First-principles data

Task: estimate the RPBE at r²SCAN's lattice result for P_{Al} in sapphire (Al2O3) (defect charge -1, C3 point symmetry).
Answer: mean distance from P to 3 O neighbours (for the defect's P) 1.901 Å